Calculated properties

## Sr2CaPbO in P4/mmm
LAK results
remark: doubtful: the cell and its end members may not have kept one structure
energy of mixing from Sr3PbO and Ca3PbO in the Pm-3m structure: 20.85 meV/atom